Calculations on triclinic CrTcO4Cl in P-1 with HSE06 yield a theoretical energy gap of 1.8 eV. With r2SCAN, we obtain for orthorhombic K2TlVO4 in Pmmn a mean K Bader volume of 19.5 Å^3, a mean Tl Bader volume of 30.1 Å^3, a mean V Bader volume of 7.5 Å^3 and a mean O Bader volume of 17.6 Å^3.